DFT results

Calculations on a substitutional tantalum impurity at the molybdenum site in AgMoO6P (P21/c) with r2SCAN, against HSE06's band edges yield a defect's acceptor level, above the valence-band top of 1.30 eV, a defect's deepest level, from the nearer band edge of 1.30 eV, a peak of the defect's emission of 1.24 eV and a defect's classical barrier to capture of 0.47 eV.